Simulation summary

formula & space group & case & theory & remark & result \\
\hline
ZnCuO2 & Ima2 & - & DFT (PBE) & - & magnetic moment 0.11 μB/atom \\
Sn4Ag2HfCa & P4/mmm & - & rev-vdW-DF2 & doubtful & density of states within about 0.2 eV of the Fermi level 0.446 states/eV per atom \\
ordered Mg0.5Hg0.5Se & P-4m2 & - & MS2 & - & formation energy -0.76 eV/atom \\
chalcopyrite AgGaS2 & I-42d & - & DFT (PBE) & - & hole mass (harmonic mean over directions) 0.397 m_e \\
ZnSiSe3 & Cm & external pressure of 1 GPa & HSE06@PBE & - & calculated band gap 1.13 eV \\
stannite-type SnMnCu2Se4 & - & - & DFT (PBE) & - & density of states within about 0.2 eV of the Fermi level 0.240 states/eV per atom; spin polarisation near the Fermi level 9.53 %; largest spin moment on one atom 4.439 μB \\
PbSb2Te4 & - & ultrathin sheet & HSE06@PBE & - & calculated smallest direct gap 1.325 eV \\
rutile-type SiO2 & - & - & PET-MAD-S 1.6 (machine-learned potential) & - & energy relative to the Pna21 structure 138.3 meV/atom \\
ordered In0.5Sc0.5N & R3m & - & DFT (PBE) & - & lowest optical phonon at the zone centre (negative if imaginary) 67.60 cm⁻¹ \\
Ti2ZrPb3O9 & Pmm2 & - & HSEsol & - & calculated band gap 3.33 eV \\
SnO & Pmn21 & +2.4% isotropic strain within the (010) plane & rVV10 & - & longest distance from O to its first shell of neighbours 2.196 Å; strain normal to the (010) plane -1.298 % \\
YAlBN3 & P3m1 & - & r²SCAN+rVV10 & without LO-TO splitting & highest zone-center phonon 1067 cm-1 \\
AlSc2Y2N5 & Cm & -3.6% [100] uniaxial strain & DFT (PBEsol) & - & hole mass (harmonic mean over directions) 0.480 m_e; energy relative to the unstrained cell 17.12 meV/atom; uniaxial stress, positive in tension -12.78 GPa \\
PdSnSe & P213 & - & MACE-MPA-0 (machine-learned potential) & - & longitudinal speed of sound in a polycrystal 3.672 km/s; transverse speed of sound in a polycrystal 1.817 km/s; elastic Debye temperature 217.1 K \\
Ba3O2Te & I4/mmm & - & TASK & - & calculated smallest direct gap 2.512 eV \\
Sc2LaS4Br & P4/mmm & - & MACE-MPA-0 (machine-learned potential) & - & volume 30.1 Å³/atom \\